Calculated properties

| crystal | space group | method | high-frequency dielectric constant ε_∞ (r2SCAN) |
|---|---|---|---|
| Tl2HfTe3 | P21/m | r²SCAN | 11.59 |
| NaCd2InTe4 | I-42m | r²SCAN | 6.63 |
| Ba3Bi2O8 | R-3m | r²SCAN | 4.03 |
| Ba₃ZnNb₂O₉ (barium zinc niobate) | P3̄m1 | r²SCAN | 4.72 |
| SnInAgSe₄ | I4̄ | r²SCAN | 7.58 |
| SnTiO₄ | I4₁md | r²SCAN | 5.36 |
| Cd₃Mg₂Se₅ | I4̄m2 | r²SCAN | 5.42 |
| ZnAl2O4 spinel | Fd-3m | r²SCAN | 3.22 |
| Sc₂CdS₄ thiospinel | - | r²SCAN | 6.47 |
| Ca4SiN4 | P21/c | r²SCAN | 5.24 |
| NiSi₃P₄ | I4̄2m | r²SCAN | 16.01 |
| GaInAg₂Se₄ | I4̄ | r²SCAN | 8.01 |